{"compound": "BiSbTe3", "space_group": "P2/m", "system": "interstitial lithium atom (Li(i)), ordered compound, μi set to the pure elements", "method": "r²SCAN+rVV10 with HSE06 band edges", "remark": "an unsure finite-size correction; a lower state may be missing; not checked against measurements", "E_form (EF at midgap) [eV]": -1.28, "energetically most favorable charge state, Fermi level halfway between VBM and CBM [e]": 1}
{"compound": "InAlP2", "space_group": "P-4m2", "system": "bismuth-on-phosphorus substitution (BiP), Δμi = 0 for all elements, relative to the elemental phases", "method": "rev-vdW-DF2 with HSE06 band edges", "remark": "not checked against measurements", "E_form (EF at midgap) [eV]": 1.74, "energetically most favorable charge state, Fermi level halfway between VBM and CBM [e]": 0.00}
{"compound": "Ga3AlP4", "space_group": "P-43m", "system": "chromium-on-aluminum substitution (CrAl), ordered compound, μi set to the pure elements", "method": "rev-vdW-DF2 with HSE06 band edges", "remark": "not checked against measurements", "E_form (EF at midgap) [eV]": 2.17, "energetically most favorable charge state, Fermi level halfway between VBM and CBM [e]": 0.00}
{"compound": "Al8SbAs7", "space_group": "F-43m", "system": "rhenium-on-aluminum substitution (ReAl), ordered alloy, 16e site, 3 As + 1 Sb neighbours at a mean 2.49 Å, pure elements as reservoirs", "method": "rev-vdW-DF2 with HSE06 band edges", "remark": "not checked against measurements", "E_form (EF at midgap) [eV]": 3.94, "energetically most favorable charge state, Fermi level halfway between VBM and CBM [e]": 0.00}
{"compound": "HfZrO4", "space_group": "P2_1", "system": "manganese-on-zirconium substitution (MnZr), ordered compound, μi set to the pure elements", "method": "DFT-HSE06", "remark": "a hybrid suits this metal reservoir poorly; not checked against measurements", "E_form (EF at midgap) [eV]": 5.36, "energetically most favorable charge state, Fermi level halfway between VBM and CBM [e]": -2, "formation energy at the VBM for charge state +2 [eV]": 5.48, "formation energy at the VBM for charge state +1 [eV]": 5.74, "formation energy at the VBM for charge state 0 [eV]": 6.61, "formation energy at the VBM for charge state -1 [eV]": 8.40}
{"compound": "zinc-blende CdTe", "space_group": "F-43m", "system": "interstitial H, with the pure elements as reservoirs", "method": "DFT-HSE06", "remark": "not checked against measurements", "E_form (EF at midgap) [eV]": 1.11, "energetically most favorable charge state, Fermi level halfway between VBM and CBM [e]": 1, "formation energy at the VBM for charge state +1 [eV]": 0.32, "formation energy at the VBM for charge state -1 [eV]": 2.91}
{"compound": "ScAl7N8", "space_group": "Cm", "system": "lithium-on-aluminum substitution (LiAl), ordered-alloy cell, site 2a, N coordination number 4, mean distance to these N atoms 1.91 Å, with elemental reference states as the atomic chemical potentials", "method": "r²SCAN with HSE06 band edges", "remark": "a lower state may be missing; not checked against measurements", "E_form (EF at midgap) [eV]": 3.70, "energetically most favorable charge state, Fermi level halfway between VBM and CBM [e]": -2}
{"compound": "ZrSiO4", "space_group": "I4_1/amd", "system": "tungsten-on-zirconium substitution (WZr), Δμi = 0 for all elements, relative to the elemental phases", "method": "r²SCAN with HSE06 band edges", "remark": "not checked against measurements", "E_form (EF at midgap) [eV]": 6.51, "energetically most favorable charge state, Fermi level halfway between VBM and CBM [e]": 1}
{"compound": "GaAl3P4", "space_group": "P-43m", "system": "interstitial Cl, an ordered alloy, with the pure elements as reservoirs", "method": "DFT-HSE06", "remark": "a lower state may be missing; not checked against measurements", "E_form (EF at midgap) [eV]": 2.27, "energetically most favorable charge state, Fermi level halfway between VBM and CBM [e]": 1, "formation energy at the VBM for charge state +1 [eV]": 1.12, "formation energy at the VBM for charge state -1 [eV]": 3.85}
{"compound": "rhombohedral YOF", "space_group": "R-3m", "system": "interstitial Ar, with the pure elements as reservoirs", "method": "r²SCAN with HSE06 band edges", "remark": "a lower state may be missing; not checked against measurements", "E_form (EF at midgap) [eV]": 4.66, "energetically most favorable charge state, Fermi level halfway between VBM and CBM [e]": 0.00}
{"compound": "Al4Sb3As", "space_group": "P-43m", "system": "Cl on Sb's site, an ordered alloy, with the pure elements as reservoirs", "method": "r²SCAN+rVV10 with HSE06 band edges", "remark": "not checked against measurements", "E_form (EF at midgap) [eV]": 0.41, "energetically most favorable charge state, Fermi level halfway between VBM and CBM [e]": 0.00}
{"compound": "stibnite Sb2S3", "space_group": "Pnma", "system": "interstitial silver atom (Ag(i)), Δμi = 0 for all elements, relative to the elemental phases", "method": "DFT-HSE06", "remark": "a lower state may be missing; not checked against measurements", "E_form (EF at midgap) [eV]": 0.56, "energetically most favorable charge state, Fermi level halfway between VBM and CBM [e]": 1, "formation energy at the VBM for charge state +3 [eV]": -1.06, "formation energy at the VBM for charge state +1 [eV]": -0.36, "formation energy at the VBM for charge state -1 [eV]": 2.44}